Ga<sub>5</sub>N<sub>4</sub> (P3m1) / DFT (r2SCAN) / photon-energy span of the hyperbolic band 0.57 eV / chroma 1 / color coordinate L* 56 / a* 1 / CIE b* 0.0 / lowest plasma energy ħω_p over all polarisations 1.05 eV
Ge<sub>6</sub>La<sub>2</sub>Li (Amm2) / DFT (r2SCAN) / photon-energy span of the hyperbolic band 0.05 eV / chroma 5 / color coordinate L* 79 / a* 1 / CIE b* 5 / lowest plasma energy ħω_p over all polarisations 2.01 eV
NiPdSi<sub>2</sub> (Pmc2<sub>1</sub>) / DFT (r2SCAN) / photon-energy span of the hyperbolic band 0.00 eV / chroma 1 / color coordinate L* 76 / a* -1 / CIE b* -1 / lowest plasma energy ħω_p over all polarisations 4.27 eV
Mg2Ti8N11 (P-1) / DFT (r2SCAN) / photon-energy span of the hyperbolic band 0.00 eV / chroma 2 / color coordinate L* 63 / a* -2 / CIE b* -1 / lowest plasma energy ħω_p over all polarisations 2.34 eV
BiIn<sub>2</sub>K<sub>2</sub>Sb (P4/nmm) / r²SCAN+rVV10 / photon-energy span of the hyperbolic band 0.61 eV / chroma 7 / color coordinate L* 73 / a* -4 / CIE b* 6 / lowest plasma energy ħω_p over all polarisations 0.66 eV
N<sub>8</sub>ScZr<sub>7</sub> (P-6m2) / r²SCAN+rVV10 / photon-energy span of the hyperbolic band 0.20 eV / chroma 6 / color coordinate L* 63 / a* 4 / CIE b* 5 / lowest plasma energy ħω_p over all polarisations 3.20 eV
GeSb<sub>3</sub>Se<sub>6</sub> (R3) / DFT (r2SCAN) / photon-energy span of the hyperbolic band 0.00 eV / chroma 4 / color coordinate L* 76 / a* 0.00 / CIE b* -4 / lowest plasma energy ħω_p over all polarisations 1.17 eV
Lu<sub>6</sub>S<sub>4</sub>Se (C2/m) / DFT (r2SCAN) / photon-energy span of the hyperbolic band 0.00 eV / chroma 17 / color coordinate L* 81 / a* -3 / CIE b* 16 / lowest plasma energy ħω_p over all polarisations 2.52 eV